Calculated properties

* hydroxylated monoclinic HfO2 (-111) facet with 2.3 terminal OH and 2.3 μ-OH groups per nm², surface O atom (bonded to 3 Hf, and to Si of the adsorbate; 1.0 Å below the adsorbate-free surface's top heavy atom) beside reacted SiCl4 (split into Cl3Si (on Hf and O) and Cl (on Hf)), coverage 0.76 per nm²: r²SCAN+rVV10 (remark: other products may be lower) shortest O-Hf bond distance 2.30 Å, longest O–Hf bond length 2.39 Å, O–Si(ads) bond length 1.75 Å